DFT results

crystal  symmetry  system  functional  result
ordered AlP0.25As0.5Sb0.25  Pm  +0.8% uniaxial strain along [001]  GFN1-xTB (tight binding)  total energy per atom referenced to zero strain 0.336 meV/atom; uniaxial normal stress (compression negative) 0.601 GPa
AgCrHfS4  P2/m  +1.6% uniaxial strain along [100], other dimensions held  PET-OMat-S (machine-learned potential)  total energy per atom referenced to zero strain 1.807 meV/atom; uniaxial normal stress (compression negative) 1.742 GPa
W3GeSi5  Cm  +3% uniaxial strain along [010]  DFT-LDA  total energy per atom referenced to zero strain 16.49 meV/atom; uniaxial normal stress (compression negative) 12.72 GPa
ZrNBr (zirconium nitride bromide)  -  two-dimensional (2D) nanosheet, +2% biaxial strain in its plane  PET-OMAD-S+D3(BJ) (machine-learned potential)  total energy per atom referenced to zero strain 10.27 meV/atom; mean in-plane stress (σxx + σyy)/2 (negative in compression) 4.205 N/m